Calculated properties

GeSb2Se4 in R3m, 2D sheet, layer number N = 1 by r2SCAN+rVV10 -> calculated minimum direct band gap 0.497 eV